Calculations on hexagonal CaAuB (P-6m2) with DFT (LDA) yield a wavenumber of the lowest-lying optical phonon at the Brillouin zone centre (negative if imaginary) of 158.5 1/cm.